Calculated properties

HSE06 predicts that a neutral Gd vacancy in Gd3Cu3Sb4 (I-43d) (40-atom cell) (remark: doubtful) has a computed widest band gap in the vicinity of the Fermi level of 0.505 eV.